Simulation summary

rhombohedral Ca3O2(OH)2 [R-3m, no. 166] | an optimally tuned hybrid (PBE-based) | theoretical energy difference ΔE_g between the smallest direct and fundamental band gaps using the optimally tuned (OT) hybrid: 0.00 eV | SR exact-exchange weight from optimal tuning: 28.4 % | spread of the Wannier function used for tuning: 1.21 Å²
monoclinic Mg(IO3)2 [P21, no. 4] | an optimally tuned hybrid (PBE-based, with a spin-orbit correction) | theoretical energy difference ΔE_g between the smallest direct and fundamental band gaps using the optimally tuned (OT) hybrid: 0.06 eV
tetragonal AgAlGeSe4 [I-4, no. 82] | an optimally tuned hybrid (PBE-based, with a spin-orbit correction) | theoretical energy difference ΔE_g between the smallest direct and fundamental band gaps using the optimally tuned (OT) hybrid: 0.00 eV
orthorhombic KVO2(TeO3) [Pna21, no. 33] | an optimally tuned hybrid (PBE-based, with a spin-orbit correction) | theoretical energy difference ΔE_g between the smallest direct and fundamental band gaps using the optimally tuned (OT) hybrid: 0.05 eV